First-principles data

a-HfO₂ (6.7 F/nm²), C atom (bonded to H and 2 O) of intact adsorbed HCOOH, adsorbate coverage of 0.84 per nm² by PBEsol ΔSCF on r²SCAN+rVV10 geometries (remark: not checked against measurements; one small patch, and a learned potential made the glass; the surface is metastable, as it has a lower form; at best metastable, as a reacted form is lower; a bond of the surface opens; less sure, as electrons probably drifted into a level that the hole pulls down) → core-level C 1s binding-energy shift (relative to C bonded to H and 2 O in gaseous HCOOH) -0.95 eV